Computed values

DFT-PBEsol run on ZnO:Be (25 cat%), layered hexagonal structure with the layers fixed flat, clamped to the wurtzite phase's (0001) plane at +2% biaxial strain, one quasi-random Zn36Be12O48 cell (remark: not checked against measurements) finished: energy relative to the wurtzite film = 181.3 meV per formula unit
ωB97X-D3(BJ) run on TS(BBr3 + Si2Cl6 → BBr2SiCl3 + SiBrCl3, gas-phase silylation), singlet path finished: Si-Br distance (forming bond) = 2.76 Å, Si-Br Mayer bond order (forming bond) = 0.30
B2GP-PLYP-D3(BJ)//ωB97X-D3(BJ) run on the gas-phase dissociative ionization e⁻ + Nb(O)HEt2 → NbHEt2⁺ + O + 2 e⁻ (remark: not checked against measurements) finished: thermochemical threshold energy at 0 K = 14.22 eV
ωB97M-V/SMD//B3LYP-D4 run on aqueous cleavage of the Zn-O bond of Zn(OH)(H2O)2-OZn(OH)(H2O)2 (a cluster model of an oxide of In, Ga, Zn or Sn, such as IGZO or ITO) by two HF, 3 further explicit waters, etchant at 1 mol/L, its parts already together, a path on which the metal first binds the new group (remark: this method missed its lab check; includes the metal's uptake of water; the metal may hold too few waters; forms with a further bridge, which can be much lower, were left out) finished: electronic energy of the third intermediate relative to the separated reactants (with the bond whole and a new group other than water on the metal) = -118.7 kJ/mol, electronic energy of the fourth transition state relative to the separated reactants (Zn-O breaks) = -124.3 kJ/mol
r2SCAN molecular dynamics run on TiN(100), initially bare, with N swapped for 2 O at 5.6 nm⁻², recoil ejection of TiO from the surface, kick along the outward normal to the group TiO as a whole with ligands that it shared with its neighbours, which has 3 Ti-N, 2 Ti-O and 1 O-Ti bonds to the surface and whose Ti lies 1.77 Å below the highest atom, 0.71 nm² cell at 0 K, one trajectory after a recoil of 13.95 eV finished: gain in potential energy (at 75.96 fs) = 7.35 eV, gain in potential energy (at 91.12 fs) = 7.88 eV, gain in potential energy (at 107.36 fs) = 7.85 eV, gain in potential energy (at 123.4 fs) = 8.15 eV, gain in potential energy (at 142.74 fs) = 9.23 eV, gain in potential energy (at 161.24 fs) = 9.10 eV
HSE06-D3(BJ)//r2SCAN+rVV10 run on amorphous SiO2 with 4.1 OH groups per square nanometer, reaction O-H* + O-Mn(iPr-amd)* → (O)2Mn* + HiPr-amd (later ligand exchange; following O-H* + Mn(iPr-amd)2 → O-Mn(iPr-amd)* + HiPr-amd; the grafted Mn is bonded to one O and one OH of the surface; iPr-amd = N,N'-diisopropylacetamidinato), 1.45 nm² cell (remark: r2SCAN+rVV10 missed its lab check on barriers; a second program differs on some of this step's energies; one patch of a glass that a learned potential made) finished: activation barrier = 0.16 eV, reverse barrier (from the adsorbed products) = 0.55 eV, overall barrier (largest rise from any state to a later one, desorption included) = 1.92 eV
rev-vdW-DF2 run on isolated Cr adatom on an unsupported 1T-HfS2 monolayer (remark: depends on the cell's size; such values missed their lab check) finished: transition level above valence band (-1/-2) = 1.66 eV, transition level below conduction band (-1/-2) = -0.44 eV, transition level relative to the vacuum level (-1/-2) = -4.86 eV
DFT-HSE06 run on ordered Hf0.5Zr0.5O2 (#7), V_O–Ta_Hf pair, polar orthorhombic phase, Hf and Zr in alternate (001) planes, charge -2, spin 1/2, on the O site with 1 Hf and 2 Zr at a mean 2.11 Å, about C1 symmetry, nucleus: Ta with 5 O at 2.04 to 2.38 Å and 1 Zr at 2.83 Å, part of the defect and with the most spin (remark: transition-metal guests' couplings missed their lab check; much of the isotropic part may be the PAW potential's error; the PAW potential made test molecules' isotropic parts too large; the orbital term is left out, and may be large; the isotropic part lacks core polarization; in a test radical the isotropic part was over 25% off the all-electron value) finished: isotropic ¹⁸¹Ta hyperfine coupling a = -96.7 MHz
r2SCAN ΔSCF on r2SCAN+rVV10 geometries run on Si(100)-(2×1), with one H on each dimer atom, O atom (in C5HCuF6O2; bonded to C and Cu; one of 2 alike) of the adsorbed product of the step Si-H* + Cu(hfac)2 → Si-Cu(hfac)* + Hhfac, coverage 0.85 per nm² (remark: not checked against measurements; the product may have lower forms; less sure, as electrons probably drifted into a level that the hole pulls down) finished: core-level O 1s binding-energy shift (relative to O bonded to 2 H in gaseous H2O) = -3.57 eV, final-state (screening) part of the O 1s shift (relative to O bonded to 2 H in gaseous H2O) = -4.16 eV
ωB97M-V//ωB97X-D3(BJ) run on gas-phase oxidative-addition pathway from RhH(PF3)3 + SiH2Cl2 to RhH2(SiHCl2)(PF3)3 (remark: this method missed its lab check on transition metals' reaction enthalpies) finished: reaction enthalpy at 298 K = -103.5 kJ/mol, Gibbs energy of reaction at 100 °C and 1 bar = -31.4 kJ/mol, Gibbs energy of reaction at 200 °C and 1 bar = -11.5 kJ/mol, Gibbs energy of reaction at 300 °C and 1 bar = 8.4 kJ/mol, Gibbs energy of reaction at 400 °C and 1 bar = 28.1 kJ/mol
collision-limit rate theory on PBE0-D3(BJ)//ωB97X-D3(BJ) run on gas-phase ligand exchange SnCl2 + SiH3N(CH3)2 → Sn(N(CH3)2)Cl + SiH3Cl (remark: not checked against measurements; no saddle was found, and the real rate may be far lower) finished: log10 of an upper bound on the rate constant in cm³ molecule⁻¹ s⁻¹ (100 °C, high-pressure limit) = -14.7, log10 of an upper bound on the rate constant in cm³ molecule⁻¹ s⁻¹ (200 °C, high-pressure limit) = -13.7, log10 of an upper bound on the rate constant in cm³ molecule⁻¹ s⁻¹ (300 °C, high-pressure limit) = -13.1, log10 of an upper bound on the rate constant in cm³ molecule⁻¹ s⁻¹ (400 °C, high-pressure limit) = -12.6
DD-r2SCAN run on AlN (aluminum nitride), Li_Al defect, net spin 1 μB at charge -1 and 0 μB at charge -2 finished: transition level above valence band (-1/-2) = 2.34 eV, transition level below conduction band (-1/-2) = 4.31 eV
transition-state theory on PBEsol run on Co monomer at an A step (square microfacet) on Rh(111) (remark: the same calculation in r2SCAN+rVV10 missed its lab check on barriers) finished: rate per path of hopping along the step's foot (25 °C) = 3.1 s⁻¹, rate per path of hopping along the step's foot (100 °C) = 920 s⁻¹, rate per path of hopping along the step's foot (250 °C) = 600000 s⁻¹, rate per path of hopping along the step's foot (400 °C) = 2.2e+07 s⁻¹
DFT-r2SCAN run on amorphous In-Zn-O with In:Zn = 1:2, Zn atom (bonded to 4 O; 3.83 Å from the defect) at interstitial H (charge -1; as a hydroxyl; nearest metals Zn at 2.5 Å, Zn at 2.6 Å, Zn at 2.7 Å, Zn at 2.8 Å and Zn at 2.9 Å) (remark: not checked against measurements; a learned potential made the glass; it may ionize in a larger cell; metals trap two of the electrons, and in HSE06 such forms are almost never as stable as charge +1; includes a lasting rearrangement of the glass; without the cell's charged background, about 0.2 eV higher per unit of positive charge; with the core hole its sign may differ) finished: initial-state Zn 1s binding-energy shift (relative to its element's mean in the defect-free film) = 0.34 eV, initial-state Zn 1s binding-energy shift (relative to the same atom without the defect) = 0.28 eV
DFT-r2SCAN run on amorphous InGaZnO_x (In/Ga/Zn molar ratio 5/1/6), O atom (bonded to 3 In and 1 Zn at 2.01 to 2.36 Å), defect-free, quenched sample 7 (remark: such values missed their lab check; a learned potential made the glass) finished: quadrupole coupling C_Q of ¹⁷O = -1.63 MHz, field-gradient asymmetry η = 0.24
HISS run on a regular Al-O bond near the interface of Al2O3 on 4H-SiC(0001), 1.3 Å into the amorphous Al2O3 from interface 1, the Si face, (0001), of 4H-SiC against Al2O3, total charge 0, reaction: Al-O + H2O → Al-OH + H-O (remark: one path at one site in one model; an end point may not be fully relaxed; not checked against measurements) finished: forward barrier = 1.32 eV, reverse barrier = 0.19 eV, reaction energy (final less initial state) = 1.12 eV